First-principles data

crystal  case  method  remark  result
gas-phase dissociative electron attachment e⁻ + SiCl3(NEtMe) → SiCl3 + NEtMe⁻  -  CCSD(T)//ωB97X-D3(BJ)  not checked against measurements  thermodynamic threshold (T = 0 K) 3.62 eV
Ru(0001)-p(2×2)-O (θ = 1/4, hcp sites)  C atom (in C8H20N2Si; bonded to 3 H and C; C-C 1.53 Å; one of 5 alike) of reacted SiH2(NHtBu)2 (split into C8H20N2Si (on O and Ru) and 2 × H (on Ru)), adsorption density 0.57 nm⁻²  RPBE ΔSCF on r2SCAN+rVV10 geometries  its lab check passed, but had no case like this; other products may be lower  C 1s binding energy (referenced to the Fermi level, calibrated to one measured line) 284.60 eV
SiH3Cl* scission to SiH2Cl* + H* on Si-terminated PtSi (011) (axis convention b < a < c) precovered by 17.7 Pt nm⁻²  1.58 nm² of surface per periodic cell  harmonic transition-state theory on optB88-vdW//rev-vdW-DF2  the same calculation in rev-vdW-DF2 missed its lab check on clean surfaces' barriers; an adsorbed state may be short-lived; it may split as it lands; the path may rise further; only an estimate, as no saddle converged; further bonds break past the saddle  log₁₀ of the forward rate constant kf (s⁻¹) at 200 °C 12.4; log₁₀ of the forward rate constant kf (s⁻¹) at 300 °C 12.3; log₁₀ of the forward rate constant kf (s⁻¹) at 400 °C 12.3
the gas-phase protolysis RuCp2 + HBr → RuCpBr + CpH  -  r2SCAN-D4//ωB97X-D3(BJ)  the same calculation in ωB97M-V missed its lab check on transition metals' reaction enthalpies  298 K reaction enthalpy 172.9 kJ mol⁻¹